Computed values

## α-stannous oxide, F_O-H_i
HSE06 results
transition level below conduction band (+2/0): 0.36 eV

## lanthanum monosilicate (C2/c), Zr_La, 8f site at (0.15, 0.12, 0.83)
r2SCAN with HSE06 band edges results
transition level below conduction band (0/-1): 0.55 eV

## Ba2AlNbO6 (Fm-3m), Si on Al's site
r2SCAN with HSE06 band edges results
remark: further charges may be stable
transition level below conduction band (+1/0): 0.56 eV

## SnTi3O8 (Immm), V_O, Wyckoff position 4i (0, 0, 0.31)
DD-RSH-CAM results
remark: further charges may be stable; By its imaginary polar vibration the perfect crystal would distort at 0 K, and these numbers are for the undistorted form
transition level below conduction band (+2/+1): 0.52 eV

## CdMg5O6 (C2/m), Co_Mg, Wyck. 2a, frac. coords. 0 0 0
r2SCAN with HSE06 band edges results
transition level below conduction band (0/-1): 0.28 eV

## Ruddlesden–Popper Ti2Sr3O7, Ti_Sr, 4e site (0, 0, 0.18)
r2SCAN with HSE06 band edges results
remark: further charges may be stable
transition level below conduction band (+2/+1): 0.22 eV

## Mg4Bi2O9 (P-3c1), Bi_Mg, crystallographic site 4d, x/a = 1/3, y/b = 2/3, z/c = 0.02
r2SCAN with HSE06 band edges results
remark: further charges may be stable
transition level below conduction band (+3/+2): 1.13 eV

## BiBa2SbO6 (R-3), La_Ba
r2SCAN with HSE06 band edges results
transition level below conduction band (+1/-1): 0.31 eV

## BaCa(CO3)2 (P21/m), La on Ba's site
r2SCAN with HSE06 band edges results
transition level below conduction band (-2/-3): 0.33 eV

## WMg3N4 (Pmn21), W_N, Wyck. 2a, frac. coords. 0 0.83 0.14
HSE06 results
remark: further charges may be stable
transition level below conduction band (-2/-3): 0.06 eV

## NbCuO3 (P21/c), Cu_Nb
r2SCAN with HSE06 band edges results
remark: further charges may be stable
transition level below conduction band (-2/-3): 0.65 eV
transition level below conduction band (-3/-4): 0.45 eV

## Al2BeSiN4 (I-42m), Ti_Al
DD-RSH-CAM results
remark: further charges may be stable
transition level below conduction band (+1/0): 1.58 eV

## perovskite yttrium orthoscandate, Zr_Sc
r2SCAN with HSE06 band edges results
remark: further charges may be stable
transition level below conduction band (-2/-3): 0.26 eV

## Nb7TaLi8O24 (R3), F_O, 9b site (0.02, 0.67, 0.22)
r2SCAN with HSE06 band edges results
remark: further charges may be stable
transition level below conduction band (+1/0): 0.69 eV

## m-zirconium oxide, O_i
r2SCAN with HSE06 band edges results
transition level below conduction band (+2/+1): 4.35 eV

## orthorhombic scandium(III) molybdate, Sc_i
r2SCAN with HSE06 band edges results
remark: further charges may be stable
transition level below conduction band (+1/0): 0.49 eV

## Ti2RbBr9 (P2/c), Nb_Ti
r2SCAN+rVV10 with HSE06 band edges results
transition level below conduction band (0/-1): 0.33 eV

## Ca3ZrSi2O9 (P21/c), Co on Zr's site
r2SCAN with HSE06 band edges results
transition level below conduction band (-2/-3): 0.02 eV

## Sr2TeF2 (I4/mmm), Sr_i
r2SCAN with HSE06 band edges results
remark: further charges may be stable
transition level below conduction band (+1/0): 0.16 eV

## Li3NbO4 (P2/c), Mn on Li's site, site 2f at 0.5 0.87 0.25
r2SCAN with HSE06 band edges results
remark: further charges may be stable
transition level below conduction band (+1/0): 0.20 eV

## cubic SrTiO3 (Pm-3m), Hf on Sr's site
DD-RSH-CAM results
remark: further charges may be stable; The perfect crystal gains by a distortion that a defect or a carrier set off in another calculation, so it is probably unstable at 0 K, and these numbers are for the undistorted form; this method failed its lab check on such levels
transition level below conduction band (+2/+1): 0.32 eV

## c-elemental silicon, Pt_Si
r2SCAN with HSE06 band edges results
transition level below conduction band (0/-1): 0.12 eV
observed: Si (Fd-3m): defect level below the conduction band = 0.23 eV (for Pt, acceptor, substitutional)

## K3VO3S (P21/m), F on S's site
HSE06 results
transition level below conduction band (0/-1): 0.43 eV

## Ba2CaPd3O6 (Fmmm), interstitial H
r2SCAN with HSE06 band edges results
remark: further charges may be stable
transition level below conduction band (0/-1): 0.74 eV

## VZn2BiO6 (P-1), vanadium on the Zn site, Wyckoff position 2i (0.28, 0.39, 0.67)
r2SCAN with HSE06 band edges results
transition level below conduction band (+1/0): 0.86 eV

## h-boron nitride, Ru_B
r2SCAN+rVV10 with HSE06 band edges results
transition level below conduction band (-1/-2): 0.41 eV

## dolomite-type BaTi(BO3)2 (R-3), Nb on Ti's site
r2SCAN with HSE06 band edges results
remark: further charges may be stable; The perfect crystal gains by a distortion that a defect or a carrier set off in another calculation, so it is probably unstable at 0 K, and these numbers are for the undistorted form
transition level below conduction band (+1/0): 0.85 eV

## ScVO4 (Cmcm), O vacancy, site 8f at 0 0.24 0.04
r2SCAN with HSE06 band edges results
remark: further charges may be stable
transition level below conduction band (+1/0): 1.06 eV

## xenotime yttrium orthophosphate, Y_i
HSE06 results
transition level below conduction band (-1/-3): 1.71 eV

## BeSeO3·H2O (P212121), Cu_Be
HSE06 results
transition level below conduction band (-2/-3): 0.02 eV

## Nb2O14S3 (Pna21), Cl_O, Wyck. 4a, frac. coords. 0.12 0.65 0.23
r2SCAN with HSE06 band edges results
transition level below conduction band (+1/0): 1.13 eV

## alpha-lead monoxide (P4/nmm), vanadium on the Pb site
r2SCAN+rVV10 with HSE06 band edges results
remark: further charges may be stable
transition level below conduction band (+1/0): 0.10 eV